## rearranged bare β-Si<sub>3</sub>N<sub>4</sub>(0001) after HF adsorption to a coverage of 0.7 nm⁻², 1.50 nm² cell
HSE06//r2SCAN+rVV10 results
highest occupied level of the slab's upper half (relative to vacuum): -6.81 eV
lowest unoccupied level of the slab's upper half (relative to vacuum): -2.68 eV

## initially bare rutile SnO<sub>2</sub>(110) surface at HBr coverage of 3.1 nm⁻², 1.29 nm² cell
r2SCAN+rVV10 results
remark: sensitive to the slab's thickness
highest occupied level of the slab's upper half (relative to vacuum): -7.30 eV
lowest unoccupied level of the slab's upper half (relative to vacuum): -5.57 eV

## initially bare diamond(100), with symmetric dimers (2×1), after adsorbing 7.9 HF per nm², 1.01 nm² cell
HSE06//r2SCAN+rVV10 results
remark: r2SCAN+rVV10 missed its lab check on level shifts; r2SCAN+rVV10's magnetism here may be an artefact
highest occupied level of the slab's upper half (relative to vacuum): -7.29 eV

## initially clean α-Al<sub>2</sub>O<sub>3</sub>(1-102) after 1:2 replacement of oxygen by fluorine (0.8 O nm⁻² replaced), 1.22 nm² cell
HSE06//r2SCAN+rVV10 results
highest occupied level of the slab's upper half (relative to vacuum): -7.90 eV
lowest unoccupied level of the slab's upper half (relative to vacuum): -1.90 eV